Q: What does DFT-r2SCAN give for Mg2Co2In (P4/mbm)?
A: The formation energy is 0.1 eV/atom.

Q: What does DFT-r2SCAN give for Y2Hf2N3 (R-3m)?
A: The formation energy is -1.6 eV/atom.